Computed values

BiHP4O12 (P-1), (001) surface, ending in O over O and PO, from the bulk band edges / HSE06 hybrid DFT / electron affinity χ 3.2 eV
Sr<sub>6</sub>CaZr(BO<sub>3</sub>)<sub>6</sub> (R-3, No. 148), (10-11) surface, top layer O, then B, from the bulk band edges / HSE06 hybrid DFT / electron affinity χ 1.6 eV
Ca3ZnO4 (P4/mmm), (210) surface, ending in CaZnO2 over Ca2O2, from the bulk band edges / r2SCAN meta-GGA / electron affinity χ 1.2 eV
Ba<sub>3</sub>AlAs<sub>3</sub> (barium aluminum arsenide) (Cmce, No. 64), (100) surface, top layer 2 Ba, then 2 As, from the bulk band edges / r2SCAN+rVV10 / electron affinity χ 2.2 eV
beta-TeO2 (Pbca), (001) surface, ending in Te over 2 O, from the bulk band edges / HSE06 hybrid DFT / electron affinity χ 1.9 eV
BaB<sub>12</sub>H<sub>12</sub> (P31c, No. 159), (10-10) surface, top layer H (out of BH<sub>2</sub>), then a half-occupied layer of H, BH (out of BH<sub>2</sub>) and BH, from the bulk band edges / HSE06 hybrid DFT / electron affinity χ 1.4 eV
rock-salt PbPo, (111) surface, top layer a half-occupied layer of Pb, then Po, from the bulk band edges / r2SCAN+rVV10 / electron affinity χ 3.7 eV
RbSn2Br5 (I4/mcm), (001) surface, ending in half a plane of Sn2Br over 2 Br, from the bulk band edges / r2SCAN+rVV10 / electron affinity χ 3.5 eV
HfTiO4 (I-4m2), (101) surface, ending in O over Ti, from the bulk band edges / r2SCAN meta-GGA / electron affinity χ 5.4 eV
ordered AlSb<sub>0.5</sub>As<sub>0.5</sub> (I-42d, No. 122), (101) surface, top layer a half-occupied layer of Al, then As, from the bulk band edges / r2SCAN+rVV10 / electron affinity χ 4.3 eV
CsAgF3 (I4/mcm), (100) surface, ending in F over CsAgF, from the bulk band edges / r2SCAN meta-GGA / electron affinity χ 6.3 eV
Ba2SnTe2S2 (P21/m), (100) surface, ending in Te over Te and Sn, from the bulk band edges / HSE06 hybrid DFT / electron affinity χ 4.0 eV